First-principles data

crystal & space group & system & theory & remark & result \\
\hline
CdSiGeO$_5$ & C2/c, #15 & - & PBEsol & - & static dielectric constant 12.2 \\
Ge$_5$Si & I-4m2, #119 & (001) in-plane biaxial strain of +0.8% & HSE06 & - & theoretical smallest direct gap 0.978 eV; energy relative to the unstrained cell 0.674 meV/atom; mean in-plane stress, positive in tension 1.119 GPa \\
SrAg$_2$PbCl$_6$ & R-3, #148 & at a pressure of 3 GPa & GW (G0W0@PBE) & - & theoretical smallest direct gap 4.998 eV \\
Ge$_6$SiC & R3m, #160 & -1% axial strain in the [0001] direction & r2SCAN & without LO-TO splitting & highest zone-center phonon 751 cm-1 \\
CdHg$_3$Te$_4$ & R3m, #160 & at a pressure of 0.5 GPa & PET-MAD-S 1.6 (machine-learned potential) & without LO-TO splitting & highest zone-center phonon 149 cm-1 \\
Ba$_4$Mg$_2$AgAuSn$_4$ & Imm2, #44 & - & PBEsol & doubtful: it relaxed to a cell whose proportions differ from the given one's by over 8% & formation energy -0.57 eV/atom \\
Rb2NaKH4 & Cmmm & - & PBEsol & - & lowest optical phonon at the zone centre (negative if imaginary) -80.01 cm⁻¹; mean electronic relative permittivity 3.037; long-wavelength refractive index (mean over directions) 1.743 \\
NaSrRhF6 & #149 & - & PBEsol+DMFT & - & theoretical band gap 3.61 eV \\
double perovskite Ba$_2$ScNbO$_6$ & - & at a pressure of 4 GPa & r2SCAN & - & lowest optical phonon at the zone centre (negative if imaginary) 101.0 cm⁻¹; mean lattice thermal conductivity at 300 K 8.128 W/(m K); mean lattice thermal conductivity at 300 K with a single isotope of each element 8.155 W/(m K) \\
MgZn4SSe4 & I-4m2 & +1% uniaxial strain along [001] & SevenNet-l3i5 (machine-learned potential) & - & lowest optical phonon at the zone centre (negative if imaginary) 43.83 cm⁻¹ \\
Ga$_6$AlAsSb$_6$ & Imm2, #44 & +1% axial strain in the [100] direction & HSE06 & - & theoretical band gap 0.91 eV \\
NiPt$_2$Au$_9$ & C2/m, #12 & - & EAM (force field) & - & transverse speed of sound in a polycrystal 1.307 km/s; elastic Debye temperature 174.6 K \\